Crystal; Space group; Theory; Maximum long-time d-shell magnetic moment in the paramagnetic phase [Bohr magnetons]; Instantaneous d-shell moment (maximum over sites) [Bohr magnetons]; Quasiparticle mass renormalization
MnW2B4; Immm; PBEsol+DMFT; 1.607; 2.439; 3.020